Simulation summary

[r2SCAN] AsGa in F-43m, no. 216, oxygen on the arsenic site at the undissociated screw dislocation, Burgers vector 1/2⟨110⟩, line along ⟨110⟩, core structure: glide set, reconstructed with a double period, one defect per 16.0 Å of line (remark: this method missed its lab check in Si): binding energy to the dislocation (positive if they attract, Fermi level at mid-gap, charge -1 at the core and +1 in the bulk) = 1.93 eV, binding energy to the dislocation (positive if they attract, charge +1) = 1.47 eV, binding energy to the dislocation (positive if they attract, charge -1) = 2.42 eV